Computed values

At the r2SCAN+rVV10 level, NiSi(010) (Pnma, b < a and b < c) with 3.5 H atoms per nm² adsorbed on the clean surface (lateral cell area of 1.13 nm²) (remark: the starting surface has a lower form) shows a work function of 4.90 eV and a work function change upon surface modification of 0.12 eV.
At the rev-vdW-DF2 level, MoF6 adsorbed on bare RuAl(110) (coverage 1.00 per nm², intact) (remark: partly dissociated, with a bond stretched by over 18%; at best metastable, as a reacted form is lower in r2SCAN+rVV10) shows a shortest Mo(adsorbate)-Ru(surface) bond length of 2.33 Å.
At the optB88-vdW//rev-vdW-DF2 level, tetragonal Al3Nb(103) surface (I4/mmm) (outer planes as cut: Nb/Al/Al/Al at depths of 0.0/0.6/1.2/1.7 Å, axes: 3.8 × 3.8 × 8.6 Å) (remark: not checked against measurements) shows a work function φ of 3.77 eV.
At the r2SCAN+rVV10 level, the short-circuited TaN(111)/Pca2_1-Hf0.5Zr0.5O2(001)/TaN(111) heterostructure with each electrode terminated by its Ta plane (8 cation planes thick, ordered alloy, rock-salt TaN strained to fit the film, abrupt single-domain model, polarization counted from cubic fluorite, polarized from bottom to top, with one O moved from the film's outermost layer into the electrode at the bottom interface, one per 79 Å², neutral cell, planes counted from the interface that the polarization points away from) (remark: not checked against measurements; an electrode reconstructed; the defect is spread over several sites) shows a Bader charge averaged over the cations in cation plane 7 of 2.66 e and a Bader charge averaged over the cations in cation plane 8 of 2.16 e.